Simulation summary

formula & symmetry & case & method & remark & result \\
\hline
AgGaTe2 (silver gallium ditelluride) & P2_1/c & (010) facet, 12.2 Å film & HISS & - & electron affinity χ 3.74 eV \\
RbSnCl3 (rubidium trichlorostannate) & Amm2 & (010) facet, 19.0 Å film & MS0 & doubtful: the cells may differ in a second way, such as a distortion that only some of them made, so their differences needn't come from the stated change & electron affinity χ 2.98 eV \\
(110) MgScNi surface & P4/mmm & 4.5 Å film & HSEsol & - & average DOS within approximately ±0.2 eV of the Fermi level 0.565 states/eV per atom \\
(110) V3Cr2Ru surface & P4/mmm & 6.2 Å film & DFT (r2SCAN) & - & WF 4.85 eV \\